First-principles data

1. hexagonal Fe2CoNi (space group #187): GGA-PBEsol density of states within about 0.2 eV of the Fermi level 1.338 states/eV per atom, mean Fermi velocity 2.271 10⁵ m/s, spin polarisation near the Fermi level -24.01 %, largest spin moment on one atom 2.236 μB
2. Ti3Nb2V2 (space group C2/m): MACE-MPA-0 (machine-learned potential) (remark: without LO-TO splitting) top optical phonon 222 cm-1
3. rhombohedral Y3MnFeSb3O14 (space group #166): PET-OMat-S (machine-learned potential) elastic constant C44 93.29 GPa, Poisson's ratio (Hill average) 0.266, longitudinal speed of sound in a polycrystal 6.865 km/s, transverse speed of sound in a polycrystal 3.878 km/s, elastic Debye temperature 550.2 K
4. L12 TiAl3 (space group #221), -2% uniaxial strain along [110]: PET-MAD-S 1.6 (machine-learned potential) (remark: without LO-TO splitting) top optical phonon 380 cm-1